According to transition-state theory on rev-vdW-DF2//r²SCAN+rVV10, the reaction SnH3* + H* → SnH2* + H2(g) (elimination from an adsorbed fragment; the group's H leaves with the other site's H) at two bonded surface atoms (Ge-SnH3 and Ge-H) on otherwise H-covered Ge(110) (1.36 nm² cell) (remark: not checked against measurements) has a log₁₀ of the first-order rate constant for barrier crossing at 300 °C, in s⁻¹ of 2.9, a log₁₀ of the first-order rate constant for barrier crossing at 400 °C, in s⁻¹ of 4.4 and a log₁₀ of the first-order rate constant for barrier crossing at 500 °C, in s⁻¹ of 5.5.
According to HSE06, the point defect Mn(Hf) in HfZrO4 (space group Pc) (polar orthorhombic phase, Hf and Zr in alternate (001) planes, charge -1, spin 2, about C1 symmetry, nucleus: Mn with 6 O at 1.93 to 2.44 Å, part of the defect and with the most spin) (remark: transition-metal guests' couplings missed their lab check; the orbital term is left out, and may be large) has a ⁵⁵Mn isotropic hyperfine coupling constant of -111 MHz and a ⁵⁵Mn anisotropic hyperfine coupling b (A∥ = a + 2b) of 30.2 MHz.
According to HSE06, a Ga vacancy near the interface of Al2SiO5 on GaN(0001) (3.5 Å into the GaN from interface 1, the Ga face, (0001), of GaN against Al2SiO5, at a site bonded to 4 N) (remark: one site in one model) has a total spin magnetic moment (q = +1) of 0.00 μ_B and a minimum N–N distance across the vacancy (q = +1) of 1.23 Å.
According to harmonic transition-state theory on optB88-vdW//rev-vdW-DF2, the surface step SiH3N(CH3)2* → N(CH3)2* + SiH3* on Si-terminated C54-TiSi2(111) with a preadsorbed Ti coverage of 17.6 nm⁻² (1.36 nm² of surface per periodic cell) (remark: the same calculation in rev-vdW-DF2 missed its lab check on clean surfaces' barriers; the program warned about an electronic state; an adsorbed state may be short-lived; it may split as it lands; may be too fast, as any rise to the separated fragments isn't counted) has a log₁₀ of the forward rate constant k_f (s⁻¹) at 200 °C of 11.3, a log₁₀ of the forward rate constant k_f (s⁻¹) at 300 °C of 11.7 and a log₁₀ of the forward rate constant k_f (s⁻¹) at 400 °C of 11.9.
According to LAK with a full core hole on r²SCAN geometries, an O atom (of a hydroxyl; neighbours In at 2.16 Å (which has 6 O), In at 2.30 Å (5 O), In at 2.37 Å (6 O); H at 0.979 Å; 0.98 Å from the defect) at interstitial H (charge +1; as a hydroxyl; nearest metals In at 2.5 Å, In at 2.5 Å, In at 2.6 Å, In at 3.1 Å and Ga at 3.3 Å) in amorphous In-Ga-Zn oxide (In:Ga:Zn = 3:2:1) (remark: such values missed their lab check; a learned potential made the glass) has a shift in the O K-edge absorption threshold with respect to the same atom without the defect of 2.13 eV and a ΔE_centroid (O K-edge XAS, relative to the same atom without the defect) of 1.04 eV.
According to RPBE on r²SCAN geometries, a PKA on the N sublattice of BN (space group F-43m) (single 97.2 eV recoil event, 4 B nearest neighbours, 184-atom supercell at 0 K, initial velocity ~3° from [-1-1-1] and 3° from the vector to one of those neighbours, aimed to miss the B atom 1.6 Å ahead by 0.1 Å) (remark: not checked against measurements; run without spin, though a magnetic state lies lower) has a stored energy of the relaxed damage of 19.53 eV.
According to r2SCAN, an In atom (bonded to 5 O; to 6 O without the defect; 2.20 Å from the defect) at an O vacancy (charge 0; the missing O was bonded to 3 In and 1 Zn; nearest metals In at 1.7 Å, In at 2.2 Å, Zn at 2.3 Å, In at 2.7 Å and Zn at 3.4 Å) in amorphous In-Zn oxide (In:Zn = 2:1) (remark: not checked against measurements; a learned potential made the glass; it may ionize in a larger cell; with the core hole its sign may differ) has an initial-state contribution to the In 1s binding energy shift from the average over In atoms in the defect-free film of 0.02 eV and an initial-state contribution to the In 1s binding energy shift, referenced to the same atom with no defect present of 0.43 eV.
At the r²SCAN on HSE06 geometries level, the (Y(Hf)–Zr(Hf)) defect complex in m-HfO2 (charge +1, spin 1, about C1 symmetry, nucleus: Hf with 7 O at 2.06 to 2.18 Å, 2.17 Å from the atom with the most spin) (remark: the isotropic part lacks core polarization) shows an isotropic hyperfine coupling constant of ¹⁷⁷Hf of -8.69 MHz and a dipolar ¹⁷⁷Hf hyperfine coupling constant T (A∥ = a_iso + 2T) of -0.27 MHz.
According to r²SCAN+rVV10//rev-vdW-DF2, SiH3CH3 adsorbed on Si-terminated Mo3Si(110) precovered with 11.1 C per nm² (1.35 nm² of surface per periodic cell) (remark: the layer has a lower arrangement that the search missed; may include a further rebuilding of the surface; a rough estimate, and no saddle) has a molecular penetration barrier of the covering layer, gas-phase reference of -0.04 eV.
At the G0W0@ωB97X-D3(BJ)//ωB97X-D3(BJ) level, gaseous MoO2Cl(OtBu) (name: (tert-butoxo)chlorodioxomolybdenum) (remark: not checked against measurements) shows an electron binding energy of occupied level 1, numbered downward from the highest with degenerate levels taken together of 11.2 eV, an electron binding energy of occupied level 2, numbered downward from the highest with degenerate levels taken together of 11.4 eV, an electron binding energy of occupied level 3, numbered downward from the highest with degenerate levels taken together of 11.5 eV, an electron binding energy of occupied level 4, numbered downward from the highest with degenerate levels taken together of 11.9 eV, an electron binding energy of occupied level 5, numbered downward from the highest with degenerate levels taken together of 12.6 eV and an electron binding energy of occupied level 6, numbered downward from the highest with degenerate levels taken together of 13.2 eV.
According to r²SCAN + transition-state theory, interstitial H in amorphous In-Si oxide (In:Si = 14:1) (mean over samples) (remark: a learned potential made the glass; the activation energy is too high, to judge by measurements on In-Ga-Zn oxides) has a log10 D (cm²/s) at 100 °C, E_F at the CBM, with trapping in charge state -1 of -18.1, a log10 D (cm²/s) at 200 °C, E_F at the CBM, with trapping in charge state -1 of -14.6, a log10 D (cm²/s) at 300 °C, E_F at the CBM, with trapping in charge state -1 of -12.4 and a log10 D (cm²/s) at 400 °C, E_F at the CBM, with trapping in charge state -1 of -10.8.
According to r²SCAN with semicore states, a Ga atom (bonded to 5 O at 1.85 to 2.07 Å) (the higher in coupling of 2 such) in amorphous Ga-Zn oxide (Ga:Zn = 5:1) (defect-free, quenched sample 6) (remark: such values missed their lab check; a learned potential made the glass; the sign means little, as η is near 1) has a ⁷¹Ga quadrupolar coupling constant C_Q of 8.0 MHz.
At the ωB97M-V/C-PCM//B3LYP-D4 level, the aqueous cleavage of the Si-Ge bond of Si(OH)-Ge at a corner of a ten-atom cage cut from silicon and capped with H, as on a (111) face, with Si elsewhere (a cluster model of SiGe) by F⁻ (3 further explicit waters, etchant at 1 mol/L, associative path) (remark: this method missed its lab check; no saddle was found, so a constrained structure stands in for it) shows a ΔG_TS2 relative to the free reactants (Si-Ge breaking, T = 25 °C) of 24.9 kJ mol⁻¹.
At the r2SCAN level, the point defect Ca(C) in Si2CN4 (space group Aea2) (remark: this charge state isn't settled) shows a closest calcium–nitrogen distance, charge state +2 of 2.39 Å, a magnitude of the Ca displacement from its lattice site for defect charge +2 of 2.28 Å, a closest calcium–nitrogen distance, charge state +1 of 2.24 Å, a magnitude of the Ca displacement from its lattice site for defect charge +1 of 2.46 Å, a closest calcium–nitrogen distance, charge state 0 of 2.26 Å and a magnitude of the Ca displacement from its lattice site for defect charge 0 of 2.18 Å.
According to TASK, an O vacancy whose neighbors include 2 N in place of 2 O, near the interface of a-HfO2 on a-InGa3Zn2O8 (0.7 Å from interface 1 on the amorphous InGa3Zn2O8 side) (remark: one site in one model; a metastable level in HSE06; the glass itself may hold the carrier; involves a charge at which two N have bonded as N2 or its anion; the defect moves or rebonds away from this site; a nearby site is lower; a lower state of another sort isn't counted; includes a wider rearrangement of the stack; the same calculation in HSE06 missed its lab check) has a defect level (+6/+5) above E_V of a-InGa3Zn2O8 of 2.46 eV.
According to RPBE-D3(0) on r²SCAN+rVV10 geometries, one Cl atom on a free-standing graphene sheet with a double-vacancy defect (at its landing site) (remark: the spin state depends on the k-mesh) has a total magnetic moment of 0.00 μ_B.
According to PBEsol ΔSCF on r²SCAN geometries, an O atom (bonded to 3 Hf at 2.00 to 2.14 Å; 2.7 Å from the defect's centre; 4.3 Å into the monoclinic HfO2(001) from the electrode's outer plane) at Mg on Hf's site (2.9 Å into the monoclinic HfO2(001) from the electrode's outer plane) in a stack of monoclinic HfO2(001) sandwiched between Ti3AlC(001) electrodes (remark: atoms' shifts narrowly missed their lab check; one small model of the interface; the stack's own moments are left out; the shift's zero is unsure by a few tenths of an eV) has an O 1s CLS vs. the average BE 3–5.5 Å from the metal in defect-free m-HfO2(001) of -0.38 eV, an O 1s binding energy shift due to initial-state effects, taking as reference the mean line 3 to 5.5 Å from the metal in the defect-free monoclinic HfO2(001) film of -0.48 eV and a final-state (screening) component of the O 1s binding-energy shift with respect to the mean peak position 3–5.5 Å from the metal in monoclinic HfO2(001) without the defect of 0.10 eV.
At the r²SCAN+rVV10 level, a shorted capacitor of wurtzite AlN (0001) between Pt(111) electrodes (8 cation planes thick, fcc Pt strained to fit the film, single domain, with 1/3 O added for each outermost cation at its top interface, polarized toward the top interface) (remark: not checked against measurements; an electrode reconstructed; an interface reacted) shows a P_z(film center)/P_z(bulk) of 97 %.
At the HSE06 ΔSCF on r²SCAN+rVV10 geometries level, a surface Zr atom (bonded to 6 O, and to Br of the adsorbate; 1.5 Å below the adsorbate-free surface's top heavy atom; one of 2 alike) beside intact adsorbed HfBr4 on hydroxylated monoclinic ZrO2 (-111) facet with 4.5 μ-OH groups per nm² (coverage = 0.75/nm2) (remark: its lab check passed, but had no case like this; its calibration, in a metal, may not carry over; a bond of the surface opens; less sure for a transition metal in a compound) shows a Zr 3d5/2 BE (vs. E_vac of the adsorbate-free surface, one-point calibration to experiment) of 186.24 eV.
At the HSE06 ΔSCF on r²SCAN geometries level, the (Al(Zn)–H(i)) defect complex in sphalerite (ZnS) (charge 0, atom: S with 1 Al at 2.32 Å and 3 Zn at 2.34 to 2.37 Å, 2.3 Å from the defect) (remark: such values missed their lab check, which had only other elements) shows a S 2p core-electron binding energy shift (ΔCEBE) relative to the pristine lattice of 0.08 eV.
According to rev-vdW-DF2, indiffusion of atomic boron at the silicon/titanium-terminated Ti5Si3(0001) surface (boron coverage 2.1 nm⁻², from the most favorable site on the surface to the most favorable one at most 2.15 Å beneath it) (remark: not checked against measurements) has an effective barrier for the overall process, ZPE not included of 0.27 eV, a ΔZPE‡ of -0.01 eV and a pre-exp. factor (300 °C) of 6.2e+12 s⁻¹.
According to HSE06 on r²SCAN geometries, an In atom (bonded to 5 O; 3.28 Å from the defect) at an O vacancy (charge +2; the missing O was bonded to 2 In, 1 Ga and 1 Zn; nearest metals Ga at 1.6 Å, Zn at 1.9 Å, In at 2.5 Å, In at 2.7 Å and In at 3.3 Å) in amorphous indium gallium zinc oxide with an atomic ratio of In:Ga:Zn = 2:1:2 (remark: such values missed their lab check, which had only other elements; a learned potential made the glass; includes a lasting rearrangement of the glass) has a ¹¹⁵In NQCC (C_Q) of 112 MHz.
According to rev-vdW-DF2, an ordered monolayer of the thiol C12H23F3S (R-SH → RS* + H*, R = 12,12,12-trifluorododecyl, H* on a surface anion) on bare rutile SnO2(110) (4.66 molecules per nm², 2 per cell) (remark: not checked against measurements; sensitive to the slab's thickness) has a SAM formation energy per molecule vs the unfunctionalized surface and gas-phase precursor (negative if exothermic) of -2.09 eV and a monolayer formation energy per unit area from the uncoated surface and the gas (negative if favourable) of -9.8 eV/nm².
According to harmonic transition-state theory on optB88-vdW//rev-vdW-DF2, cyclo[CCH2CHCHCCHCHCH]* + O* → cyclo[CCHCHCHCCHCHCH]* + OH* on Rh(100) (remark: the same calculation in rev-vdW-DF2 missed its lab check on barriers) has a log10 of the forward rate constant in s⁻¹ at 200 °C, per site at unit coverages of 4.4, a log10 of the forward rate constant in s⁻¹ at 300 °C, per site at unit coverages of 5.9, a log10 of the forward rate constant in s⁻¹ at 400 °C, per site at unit coverages of 7.0 and a log10 of the reverse rate coefficient in s⁻¹ per surface site at 300 °C, for unit coverages of the reacting species of 4.8.
At the level of a mean-field microkinetic model on RPBE//rev-vdW-DF2 (worse than guessing on published processes), thermal ALD of CuAl2 on Al/Cu-terminated θ-CuAl2(101) from Cu(hfac)2, then AlCl3, then H2 (doses: 10 Pa for 2 s then 100 Pa for 10 s then 100 Pa for 10 s, with 5 s purges, hfac: hexafluoroacetylacetonate) (remark: this model missed its lab check; the precursor already loosens a ligand as it lands; the model has no sink for the precursor's carbon, so any that stays limits growth; saturation is unsure, as dense layers rebuild the surface; no growth of CuAl2; that may be false, as this functional puts deposition too far uphill) shows a net growth per cycle (GPC) of Al at 400 °C of -0.12 atoms/nm² and a net growth per cycle (GPC) of Cu at 400 °C of -0.059 atoms/nm².
At the HISS level, an O vacancy in amorphous In-Ga-Sn-Zn oxide (In:Ga:Sn:Zn = 2:1:1:2) (average over sites) (remark: a learned potential made the glass; not checked against measurements; some of its traps are shallow in r2SCAN, and may ionise in a larger cell) shows a (2+/0) defect level below the bottom of the conduction band of -0.03 eV, a depth of the ε(+2/0) transition level below the CBM, after any downhill hop at each charge of -0.23 eV and an ε(+2/0) below the CBM, with both charge states at the same site of 0.12 eV.
At the r2SCAN level, a Zn atom (neighbours O at 1.91, 2.01, 2.10 and 2.11 Å; nearest metal Ga at 3.14 Å) in amorphous Ga-Zn oxide (Ga:Zn = 1:1) (defect-free, quenched sample 6) (remark: not checked against measurements; a learned potential made the glass) shows an initial-state contribution to the Zn 1s binding energy shift from the average over Zn atoms in the defect-free film of 0.25 eV.
According to r²SCAN + T-matrix, the point defect W(Ge) in zinc-blende GeSi (ordered configuration, charge state 0, spin S = 2/2) (remark: not checked against measurements; leaves out scattering by the defect's spin or reorientation; the real, disordered material conducts heat much less well) has a first (lowest) phonon-scattering resonance frequency, from phase shifts, whether sharp or broad of 2.3 THz.
According to optB86b-vdW, a bilayer of GaSe-type GaInTe2 (Te-In-Ga-Te from the bottom) on GaSe-type GaInTe2 (Te-Ga-In-Te from the bottom) in AbbA CbbC stacking (bottom-up stacking notation, uppercase anions) (remark: not checked against measurements; sensitive to the choice of valence shells) has an energy referenced to the AbbA BaaB stacking configuration of -1.60 meV per unit cell and an interlayer distance between facing atomic planes of 3.242 Å.
According to DD-RSH-CAM, the point defect Ru(i) in α-GeSe (space group Pnma) (remark: a lower state may be missing; a charge may not be stable; this method missed its lab check on levels) has an emission FWHM at 300 K for hole capture in charge state 0 of 0.29 eV.
At the r2SCAN level, one hydrogen atom introduced into the amorphous TaC structure (one simulation box, in the deepest energy well, surrounded by Ta at 1.93, 2.00 and 2.05 Å) (remark: a learned potential made the glass) shows a lowest of the three local vibrational mode (LVM) frequencies of H in the frozen host of 693 cm-1, an intermediate of the three vibrational eigenfrequencies of the H atom in a static host of 1153 cm-1 and a wavenumber of the highest of three localised hydrogen modes in a rigid host of 1504 cm-1.
According to PW6B95-D3(BJ)//ωB97X-D3(BJ), the product complex of the gas-phase ligand exchange Ru(Me-amd)2(CO)2 + AlCl3 → Ru(Me-amd)Cl(CO)2 + Al(Me-amd)Cl2 (singlet; Me-amd: N,N'-dimethylacetamidinate) (remark: not checked against measurements) has a relative enthalpy ΔH at 298 K (isolated reactants taken as zero) of -206.1 kJ mol⁻¹.